Calculated properties

## SrAlSi (#187)
r²SCAN results
formation energy per atom: -0.5 eV atom⁻¹

## PbMgCl₆ (#146)
r2SCAN+rVV10 results
formation energy per atom: -1.4 eV atom⁻¹